First-principles data

Task: estimate the HISS result for a regular Ge-Ge bond near the GeO$_2$/Ge(001) interface with an H atom added (1.1 Å into the Ge from interface 1) (remark: one site in one model; a metastable level in HSE06; the passivant doesn't stay bonded at the defect; the defect moves or rebonds away from this site; includes a wider rearrangement of the stack; the same calculation in HSE06 missed its lab check).
Answer: thermodynamic transition level ε(+1/0) relative to the Ge valence band maximum 0.57 eV and thermodynamic transition level ε(0/-1) relative to the Ge valence band maximum 0.26 eV

Q: What does HISS give for interstitial H in the HfO$_2$/Ge(001) interface region (0.2 Å into the amorphous HfO2 from interface 1, the upper (001) face of Ge against HfO2, bonded to 1 O at charge +1, bonded to 1 O at charge -1) (remark: one site in one model; includes a wider rearrangement of the stack; the H stays a proton, with its electrons on the stack's own atoms; its depth differs with its charge; the same calculation in HSE06 missed its lab check)?
A: The thermodynamic transition level ε(+1/-1) relative to the Ge valence band maximum is 0.87 eV.

Task: estimate the r2SCAN meta-GGA result for a Ge vacancy near the interface of pseudomorphic Ge on Si(001) (2.2 Å into the Ge from interface 1, at a site bonded to 4 Ge) (remark: one site in one model; one charge is only metastable; the same calculation in HSE06 missed its lab check).
Answer: thermodynamic transition level ε(0/-1) relative to the Ge valence band maximum -0.16 eV

Q: What does HSE06 hybrid DFT give for interstitial H in the Al$_2$O$_3$/Ge(001) interface region (0.9 Å into the amorphous Al2O3 from interface 1, the upper (001) face of Ge against Al2O3, bonded to 1 O at charge +1, bonded to 1 O at charge -1) (remark: one site in one model; includes a wider rearrangement of the stack; the H stays a proton, with its electrons on the stack's own atoms; this method missed its lab check)?
A: The thermodynamic transition level ε(+1/-1) relative to the Ge valence band maximum is 0.23 eV, the E$_c$ − E(+1/-1), Ge is 0.43 eV, the (+1/-1) charge transition level above the a-Al$_2$O$_3$ VBM is 2.51 eV and the (+1/-1) charge transition level below the CBM of amorphous Al$_2$O$_3$ is 2.93 eV.

Task: estimate the TASK result for interstitial H in the SiO$_2$/Ge(001) interface region (1.0 Å into the amorphous SiO2 from interface 2, bonded to 1 O at charge +1, bonded to 1 Ge at charge -1) (remark: one site in one model; its rebonding leaves an atom further out short of a bond; its depth differs with its charge; the same calculation in HSE06 missed its lab check).
Answer: thermodynamic transition level ε(+1/-1) relative to the Ge valence band maximum 0.40 eV